Formula & Symmetry & Case & Functional & Result \\
\hline
SrSnN & P4/nmm & - & DFT (r2SCAN) & fraction of daylight transmitted by a 10-nm-thick film 58 % \\
GaGeAsSe & P3m1 & - & r2SCAN+rVV10 & u_rms,∥c(Ga, 298 K) 0.130 angstrom; √⟨u_⊥c²⟩ of Ga at 298 K 0.103 angstrom; u_rms,∥c(Ge, 298 K) 0.128 angstrom; √⟨u_⊥c²⟩ of Ge at 298 K 0.097 angstrom; u_rms,∥c(As, 298 K) 0.121 angstrom; √⟨u_⊥c²⟩ of As at 298 K 0.101 angstrom \\
Zr4Rh2N & Fd-3m & - & DFT (r2SCAN) & real dielectric function ε_1(633 nm) 0.01 \\
Lu2Ti2O7 & C2/m & positive charge carriers (holes) & HSE06+SOC & thermopower at 900 K for a doping level of 1e+18 cm⁻³ 826 μV K⁻¹; thermopower at 900 K for a doping level of 1e+19 cm⁻³ 628 μV K⁻¹; thermopower at 900 K for a doping level of 1e+20 cm⁻³ 430 μV K⁻¹; thermopower at 900 K for a doping level of 1e+21 cm⁻³ 237 μV K⁻¹ \\